{"compound": "CaPdRuGe₂", "space_group": "I4̄m2", "system": "Pd-site In (In_Pd), substituted fraction x = 1/5", "method": "r2SCAN", "cell length a [Å]": 4.158, "lattice constant c [Å]": 10.68, "mean distance between the dopant and its 4 nearest neighbours [Å]": 2.644, "volumetric strain based on volume per atom [%]": 1.769}